First-principles data

Calculations on AgSbTe (Pnma) with r²SCAN+rVV10 yield a bulk modulus B_0 of 41 GPa.
With r²SCAN+rVV10, we obtain for ScMg3Pd4BiTe3 (P-43m, cubic) a bulk modulus B_0 of 88 GPa.
With DFT-r2SCAN, we obtain for Ti4FeCo (F-43m, cubic) a bulk modulus B_0 of 130 GPa.
With DFT-r2SCAN, we obtain for Mn3P (I4/mmm, tetragonal) a bulk modulus B_0 of 104 GPa.
Calculations on BaY2Te4 (Pnma, orthorhombic) with DFT-r2SCAN yield a bulk modulus B_0 of 42 GPa.
Calculations on K2Mg2Al2(OH)F11 (P212121) with DFT-r2SCAN yield a bulk modulus B_0 of 43 GPa.
With r²SCAN+U, we obtain for K2Cu3Ni2F15 (R-3m, rhombohedral) a bulk modulus B_0 of 96 GPa.
With DFT-r2SCAN, we obtain for MgZnBe4N4 (R3m, rhombohedral) a bulk modulus B_0 of 194 GPa.
Calculations on PtB (P63/mmc, hexagonal) with DFT-PBEsol yield a bulk modulus B_0 of 284 GPa.
With DFT-r2SCAN, we obtain for SrPtS3 (Pnma, orthorhombic) a bulk modulus B_0 of 68 GPa.
Calculations on Y2MnCo8Cu (P-6m2) with DFT-r2SCAN yield a bulk modulus B_0 of 139 GPa.
Calculations on Sc2TiIr5B2 (P4/mbm, tetragonal) with DFT-r2SCAN yield a bulk modulus B_0 of 252 GPa.
With r²SCAN+rVV10, we obtain for K2Ag4Te3 (C2/m, monoclinic) a bulk modulus B_0 of 29 GPa.
Calculations on TaOsC (P3, trigonal) with DFT-r2SCAN yield a bulk modulus B_0 of 362 GPa.
Calculations on Cs3Fe2Br9 (R-3c, rhombohedral) with DFT-r2SCAN yield a bulk modulus B_0 of 13 GPa.
Calculations on Ga3MoO6 (P-3m1, trigonal) with r²SCAN+rVV10 yield a bulk modulus B_0 of 211 GPa.
With DFT-r2SCAN, we obtain for CoBO3 (R-3c, rhombohedral) a bulk modulus B_0 of 243 GPa.
Calculations on BP3N6 (P1, triclinic) with DFT-r2SCAN yield a bulk modulus B_0 of 168 GPa.
Calculations on Mn2PdAu (I4/mmm, tetragonal) with DFT-r2SCAN yield a bulk modulus B_0 of 133 GPa.
With r²SCAN+rVV10, we obtain for SiS (Cmcm) a bulk modulus B_0 of 32 GPa.
Calculations on Ga5P3Se2S (Pmm2, orthorhombic) with DFT-r2SCAN yield a bulk modulus B_0 of 61 GPa.
With r²SCAN+U, we obtain for Mg11Ti4O16 (C2, monoclinic) a bulk modulus B_0 of 167 GPa.
With DFT-r2SCAN, we obtain for Gd2UO6 (P-3m1, trigonal) a bulk modulus B_0 of 174 GPa.
With DFT-r2SCAN, we obtain for Ge-III a bulk modulus B_0 of 63 GPa. Experimentally, Ge (P43212) has a bulk modulus of 76 GPa (Ge-III, st12, pressure derivative fixed at 5, compression).
With DFT-r2SCAN, we obtain for ScPtGa (Pnma, orthorhombic) a bulk modulus B_0 of 135 GPa.
With r²SCAN+U, we obtain for CaFeO3 (Pnma, orthorhombic) a bulk modulus B_0 of 172 GPa.
With r²SCAN+U, we obtain for Fe2TiO5 (C2, monoclinic) a bulk modulus B_0 of 199 GPa.
With DFT-r2SCAN, we obtain for TbMo2Fe10 (Immm) a bulk modulus B_0 of 159 GPa.
With r²SCAN+rVV10, we obtain for CsZr3F13 (R-3m, rhombohedral) a bulk modulus B_0 of 46 GPa.
Calculations on MnScZrS4 (Imma, orthorhombic) with DFT-r2SCAN yield a bulk modulus B_0 of 81 GPa.
Calculations on NaSr4Ru3O12 (P21/c, monoclinic) with DFT-r2SCAN yield a bulk modulus B_0 of 136 GPa.
With DFT-r2SCAN, we obtain for Mn2BiSb (Pnma) a bulk modulus B_0 of 50 GPa.